r2SCAN run on Co2Pt2Ni3 (space group Cmmm) finished: formation energy = 0.0 eV per atom
rVV10 run on C16F8I2 (space group P21/c), under 8 GPa pressure finished: electron effective mass = 2.25 electron masses
HSE06 run on Ti2RuCoSb2 (space group R3m) (remark: doubtful: it includes the strain energy of another functional's geometry) finished: formation energy = -0.6 eV per atom
AM05 run on VFeIr2 (space group Pmmm) finished: density of states within about 0.2 eV of the Fermi level = 1.062 states/eV per atom, mean Fermi velocity = 3.391 10⁵ m/s, spin polarisation near the Fermi level = -0.90 %, largest spin moment on one atom = 2.131 μB
LDA run on CdHg3Se3Te (space group Amm2) (remark: without LO-TO splitting) finished: highest zone-center phonon = 184 cm⁻¹
r²SCAN+D3(BJ) run on C10H24Cu2N4O8 (space group P-1), at 1 GPa (remark: not the ground state) finished: lowest optical phonon at the zone centre (negative if imaginary) = 63.97 cm⁻¹
OFR2 run on BaAg2MnS4 (space group I222) finished: magnetic moment = 0.4 μB per atom
r²SCAN+D3(BJ) run on C2H6Se6 (space group P21/c) finished: hole mass (harmonic mean over directions) = 2.013 m_e